Compound, Symmetry, System, Method, Remark, Result
the gas-phase ion-pair formation e⁻ + BHMeCl → BMeCl⁺ + H⁻ + e⁻, -, -, r2SCAN-D4//ωB97X-D3(BJ), not checked against measurements, thermochemical threshold Eth(0 K) 10.31 eV
[Bi(NH3)(H2O)7]^3+ + NH3 <=> [Bi(NH3)2(H2O)6]^3+ + H2O (aqueous), -, -, DLPNO-CCSD(T)/CBS//B3LYP-D4 plus ωB97M-V/SMD solvation with no outer waters, the same calculation in ωB97M-V/SMD missed its lab check; the method's mean absolute error on like measurements is 9.5 log units, log₁₀ K_bind (25 °C) 4.9
elementary step cyclo[CH2CH2CHCHCH]* → c-C5H6* + H* on RhAl(110) (Al/Rh termination), -, -, optB88-vdW//rev-vdW-DF2, not checked against measurements, ΔE of reaction with adsorbates at infinite separation -0.28 eV
interstitial H in amorphous In-Ga-Zn oxide (In:Ga:Zn = 2:2:1), -, mean over O sites bonded to 1 In + 2 Ga, r2SCAN, a learned potential made the glass; not checked against measurements, "energy relative to the average O site, charge +1 0.07 eV"
α-Be17Ti2, -, relaxed using the r2SCAN functional, LAK, -, ⟨vF⟩ 5.63 ×10⁵ m/s
bare Ir(111), -, "Cl atom (in Cl2In; bonded to In) of reacted InCl3 (split into Cl2In (on Ir) and Cl (on Ir)), coverage 0.98 per nm²", r2SCAN+rVV10, other products may be lower, bonded Cl–In distance 2.31 Å; perpendicular height above the outermost heavy atom of the adsorbate-free substrate 4.5 Å
gas-phase reaction Sr(iPr-amd)2 → Sr(iPr-amd) + iPr-amd, -, "iPr-amd: N,N'-diisopropylacetamidinato", PBE0-D3(BJ), -, "r(Sr-N), leaving ligand, reactant geometry 2.482 Å; sum of Wiberg-Mayer bond orders to the leaving ligand 0.35; Bader fragment charge of the leaving ligand before dissociation -0.81 e; vertical electronic dissociation energy (unrelaxed fragments) 420 kJ mol⁻¹"
SiH2Br2* → SiHBr2* + H* on the Si-terminated tetragonal WSi2(112) surface, -, -, optB88-vdW//rev-vdW-DF2, not checked against measurements, ΔE of reaction with adsorbates at infinite separation -1.28 eV
hydroxylated m-ZrO2(-111) with 4.5 × 10¹⁴ bridging OH/cm², -, "reaction MoCl5 → MoCl4* + Cl* at a full inhibitor layer of acetylacetone (enol) (bound by Hacac + OH* → C5H7O2* + H2O; 3.0 per nm²), less one molecule per cell,, 1.33 nm² slab cell, gas phase at 10 Pa", transition-state theory on optB88-vdW//r2SCAN+rVV10, "not checked against measurements; an unconfirmed saddle; the product can fall back, so it assumes a further step that takes 1 s; the reference layer relaxed to a lower form; with estimated vibrations", "log10(r_net / s⁻¹) per site at 250 °C, competing reactions neglected 3.0; log10(r_net / s⁻¹) per site at 400 °C, competing reactions neglected -0.8; log10(r_net / s⁻¹) per site at 550 °C, competing reactions neglected -3.2"
"tin-doped penta-PdS2 monolayer, tin on the sulfur site, free-standing", -, -, rev-vdW-DF2, such values missed their lab check, (+/0) donor level above the valence band -0.60 eV; (+/0) donor level below the conduction band 1.90 eV; (+1/0) charge transition level relative to the vacuum level -6.38 eV; (0/-) acceptor level above the valence band 1.22 eV; (0/-) acceptor level below the conduction band 0.08 eV; (0/-1) charge transition level relative to the vacuum level -4.56 eV
fluorinated m-HfO2(-111) with 18.3 F/nm², -, "ligand transfer F* + AlCl(CH3)2 → CH3* + AlFCl(CH3), which hands CH3 to a top Hf atom (originally bonded to 5 F and 3 O), surface unit cell of 1.31 nm²", rev-vdW-DF2//r2SCAN+rVV10, "not checked against measurements; the starting site has a lower form; the surface is metastable, as it has a lower form", adsorption energy before reaction (negative if bound) -1.16 eV
"EtSH adsorbed on Ge(100)-(2×1), with one OH and one H on each dimer, and every OH on the same side of the row", -, "undissociated, 0.78 molecules/nm²", r2SCAN+rVV10, -, surface distortion energy 0.06 eV; deformation energy of the adsorbate 0.00 eV; ΔE_int of the deformed adsorbate and slab -0.67 eV; Ec^nl contribution to E_ads -0.23 eV
bond scission of adsorbed CH3N(CH2)CH3 that gives CH3N(CH2)CH2* and H* on molybdenum (110), -, -, harmonic transition-state theory on rev-vdW-DF2, this method missed its lab check on barriers, log10 of the forward rate coefficient in s⁻¹ at 200 °C 7.5; log10 of the forward rate coefficient in s⁻¹ at 300 °C 8.4; log10 of the forward rate coefficient in s⁻¹ at 400 °C 9.1; log10 of the reverse reaction rate per site in s⁻¹ at unit coverages and 300 °C 2.9
formation of [Ni(C2H3O2)(H2O)5]⁺ from [Ni(H2O)6]²⁺ and C2H3O2⁻ with release of H2O in aqueous solution, -, "ligand, in any protonation state: acetate", ωB97M-V/C-PCM//B3LYP-D4 with no outer waters, the same calculation in ωB97M-V/SMD missed its lab check, log₁₀ K_bind (25 °C) 13.4
amorphous Al2O3 with 7.2 OH per 100 Å² of surface, -, "H2O adsorbed on a full inhibitor layer of ethanol (bound by EtOH + OH* → C2H5O* + H2O; 5.4 per nm²), 1.11 nm² surface unit cell", HSE06-D3(BJ)//r2SCAN+rVV10, r2SCAN+rVV10 missed its lab check on layers' densities and losses; one patch of a glass that a learned potential made; the reference surface relaxed to a lower form; the slab has a lower form, "molecular E_ads, negative for exothermic adsorption -0.74 eV"
gaseous Hf(iPr)Cl3, -, name: trichloro(isopropyl)hafnium, ωB97M-V//ωB97X-D3(BJ), -, C 2p AO contribution to the ionized MO (vertical ionization) 57 %; H 1s AO contribution to the ionized MO (vertical ionization) 16 %; Hf 5d AO contribution to the ionized MO (vertical ionization) 16 %; rms radius of the hole orbital for vertical ionization 1.7 Å
bare beta-Ga2O3(010), -, "reaction Ga(hfac)2* + Hhfac(g) → Ga(hfac)3* + H* (on O) at a top Ga atom (originally bonded to 3 O), surface unit cell of 1.37 nm²", r2SCAN+rVV10, "not checked against measurements; a state may be metastable; crowded by its periodic images; the surface is metastable, as it has a lower form", ΔE_rxn for the ligand-uptake step -2.40 eV
post-reaction complex for the gas-phase ligand metathesis GeCl4 + Al(C2H5)3 → GeCl3CH2CH3 + Al(C2H5)2Cl, -, multiplicity: singlet, ωB97X-D3(BJ), -, r(Al–Cl) for the bond made in the reaction 2.15 Å; Al-Cl MBO (bond formed on reaction) 0.98
pair of neutral Sr and Sb atoms in vacuum, -, "lab energies for Sb on stationary Sr, classical scattering off the repulsive wall of the lowest electronic state found", scalar-relativistic r2SCAN, not checked against measurements, Sn at 239 eV 647 eV Å²; Sn at 717 eV 1180 eV Å²; Sn at 2390 eV 2160 eV Å²; Sn at 7169 eV 3410 eV Å²
F_O in amorphous In-Zn oxide (In:Zn = 1:3), -, "site: O, original neighbors: In 2.08 Å, In 2.11 Å, Zn 2.15 Å, In 2.35 Å, Fermi level: CBM, reference states: ½F2 and ½O2", HISS, a learned potential made the glass; not checked against measurements; one site in one model, E_f (q = +1) -1.09 eV; E_f (q = -1) 1.91 eV
the reaction Al(CH3CH(CH2)CH3)2* → Al(CH3CH(CH2)CH3)* + CH3CH(CH2)CH3* on Al-terminated Al3Ti(110), -, -, optB88-vdW//rev-vdW-DF2, the same calculation in rev-vdW-DF2 missed its lab check; no saddle was found on the path, "maximum energy along the proposed reaction path, relative to the adsorbed reactant 0.04 eV"
AlSc, Pm-3m, V_Sc–V_Al complex, PBEsol, the same calculation in r2SCAN missed its lab check on diffusion in compounds, "migration energy ΔEm 1.17 eV; activation enthalpy of diffusion, ΔHf + ΔHm, at stoichiometry and 300 °C 3.08 eV; migration energy referenced to the lowest-energy metastable state on the migration path 0.80 eV"
amorphous ternary oxide containing indium and gallium in a mole ratio of 2 to 1, -, "In atom (neighbours O at 2.04, 2.07, 2.16, 2.19 and 2.28 Å; nearest metal In at 3.07 Å; 2.52 Å from the defect) at an O vacancy (charge +1; the missing O was bonded to 2 In and 2 Ga; nearest metals Ga at 1.8 Å, In at 2.5 Å, Ga at 2.6 Å, In at 2.8 Å and Ga at 3.4 Å)", r2SCAN, not checked against measurements; a learned potential made the glass; it may ionize in a larger cell; this method's Ga and In couplings were 30 to 70% too small in two measured radicals; the isotropic part lacks core polarization; this form is never the stable one in HSE06, ¹¹⁵In hyperfine tensor average (Axx + Ayy + Azz)/3 215 MHz; principal ¹¹⁵In hyperfine coupling constant of least magnitude 201 MHz; principal ¹¹⁵In hyperfine coupling constant of intermediate magnitude 204 MHz; ¹¹⁵In hyperfine interaction along the principal axis of strongest coupling 239 MHz
pair of neutral Zr and Cs atoms in vacuum, -, "lab energies for Zr on stationary Cs, classical scattering off the repulsive wall of the lowest electronic state found", scalar-relativistic r2SCAN, not checked against measurements, Sn at 169 eV 483 eV Å²; Sn at 506 eV 889 eV Å²; Sn at 1686 eV 1580 eV Å²; Sn at 5059 eV 2530 eV Å²